tetragonal Os2TaMg in P4/mmm, #123; SevenNet-0 (machine-learned potential) (remark: doubtful: it relaxed to a cell whose proportions differ from the given one's by over 8%); lowest Γ-point phonon frequency excluding acoustic modes (imaginary reported as negative) 78.16 cm^-1
orthorhombic MoZrSi in Pnma, #62, -1% biaxial strain in the (100) plane; DFT-PBEsol; mean density of states in a window of roughly ±0.4 eV centred on EF 0.467 states/eV per atom; E_strain 3.563 meV atom⁻¹; mean in-plane normal stress in the tension-positive convention -3.394 GPa